Simulation summary

With DFT-r2SCAN, we obtain for interstitial Mo in MgZnO2 (space group Pmc21) (an ordered alloy) (remark: the guest may have taken a host atom's site; this charge state isn't settled) a Bader charge of the Mo atom in charge state +4 of 2.15 e.